Calculated properties

r2SCAN+rVV10 with HSE06 band edges predicts that a MnO(100)/InAs(100) junction has an Ev(MnO) - Ev(InAs) of -0.973 eV and an Ec(MnO) - Ec(InAs) of 1.75 eV.
r2SCAN+rVV10 with HSE06 band edges predicts that a BaGeO3(001)/hexagonal Si3N4(11-20) junction has an Ev(BaGeO3) - Ev(Si3N4) of -3.03 eV and an Ec(BaGeO3) - Ec(Si3N4) of -3.32 eV.
r2SCAN+rVV10 with HSE06 band edges gives a ZnF2(100)/CdZnTe2(100) [zincblende (110)] junction, coincidence cell 3 an Ev(ZnF2) - Ev(CdZnTe2) of -4.19 eV and an Ec(ZnF2) - Ec(CdZnTe2) of 0.433 eV.
r2SCAN+rVV10 with HSE06 band edges predicts that R-3c Al6Ge5(10-11) on P63/mmc AgCoO2(0001) has an Ev(Al6Ge5) - Ev(AgCoO2) of 1.90 eV and an Ec(Al6Ge5) - Ec(AgCoO2) of -0.0845 eV.
r2SCAN+rVV10 with HSE06 band edges gives a Si(111)/AlAsO4(0001) junction an Ev(Si) - Ev(AlAsO4) of 3.57 eV and an Ec(Si) - Ec(AlAsO4) of -1.55 eV.
r2SCAN+rVV10 with HSE06 band edges predicts that an Y3TaO7(100)/BaSnO3(110) junction has an Ev(Y3TaO7) - Ev(BaSnO3) of 0.986 eV and an Ec(Y3TaO7) - Ec(BaSnO3) of 3.47 eV.
r2SCAN+rVV10 with HSE06 band edges predicts that an AlP(110)/SrTiO3(110) junction has an Ev(AlP) - Ev(SrTiO3) of 2.91 eV and an Ec(AlP) - Ec(SrTiO3) of 1.84 eV.
r2SCAN+rVV10 with HSE06 band edges gives F-43m ZnTe(110) on Imma SiB3(010) an Ev(ZnTe) - Ev(SiB3) of 1.21 eV and an Ec(ZnTe) - Ec(SiB3) of 1.05 eV.
r2SCAN+rVV10 with HSE06 band edges gives a CrGeTe3(0001)/BaTe2(101) junction an Ev(CrGeTe3) - Ev(BaTe2) of 0.00768 eV.
r2SCAN+rVV10 with HSE06 band edges predicts that a Rb2S(111)/trigonal SiO2(10-10) junction has an Ev(Rb2S) - Ev(SiO2) of 4.08 eV and an Ec(Rb2S) - Ec(SiO2) of -0.827 eV.
r2SCAN+rVV10 with HSE06 band edges gives a K2S(110)/BaSnO3(110) junction an Ev(K2S) - Ev(BaSnO3) of 0.854 eV and an Ec(K2S) - Ec(BaSnO3) of 1.62 eV.
r2SCAN+rVV10 with HSE06 band edges predicts that a TmOI(001)/SnO2(100) junction (remark: 4f levels left out) has an Ev(TmOI) - Ev(SnO2) of 2.47 eV and an Ec(TmOI) - Ec(SnO2) of 3.63 eV.